[r2SCAN meta-GGA] Sc3Cu in Pnma, (010) surface, 13.0 Å film: work function Φ = 3.20 eV
[DFT (PBEsol)] CsPd2F5 in C2/c, neutral vacancy on the F sublattice (site 1 of 2), calculated in a cell of 32 atoms: mean density of states in a window of roughly ±0.4 eV centred on EF = 0.356 states/eV per atom
[PET-OMAD-S (machine-learned potential)] Ca2Zn3InGa4 in P-4m2, neutral vacancy on the Ca sublattice, 30-atom simulation cell, with respect to the elemental phases: formation enthalpy = 2.80 eV
[MACE-MPA-0 (machine-learned potential)] V7Co6 in R-3m: compression modulus = 188 GPa
[HSE06 hybrid DFT] ordered CuAlS1.5Se0.5 in C2, Mn on the Cu site, 1 of 8 replaced (remark: doubtful: the cell isn't fully relaxed): energy of substitution = 0.92 eV
[r2SCAN+SOC] SrAu2Ga2Sn(11-20) slab in P-3m1, t_film = 9.0 Å: mean density of states in a window of roughly ±0.2 eV centred on EF = 0.392 states/eV per atom
[HSE06 hybrid DFT] IrAgBi2O8 in P2/m, Te on the Bi site, 1 of 4 replaced: mean density of states in a window of roughly ±0.4 eV centred on EF = 0.275 states/eV per atom
[r2SCAN meta-GGA] BaCaCdAsBi(010) slab in Cmc2_1, t_film = 9.3 Å: calculated band gap = 0.31 eV
[HSE06 hybrid DFT] ordered Si0.5Sn0.5(001) slab in P4_322, H-terminated 4.5 Å slab: EA = 2.86 eV
[HSE06 hybrid DFT] Si2CN4 in Aea2, Ni on the Si site, x_Ni = 25%: calculated maximum bandgap in the neighbourhood of the Fermi energy = 3.361 eV, calculated E_gap (HOMO-LUMO) = 0.293 eV, maximum atom-resolved spin moment = 1.833 Bohr magnetons
[r2SCAN+rVV10] MgNi in P6_3/mmc: mean density of states in a window of roughly ±0.4 eV centred on EF = 0.720 states/eV per atom
[PET-OMat-S (machine-learned potential)] MoGaO4(110) slab in I4_1md, t_film = 4.6 Å: γ_surf = 0.90 J/m²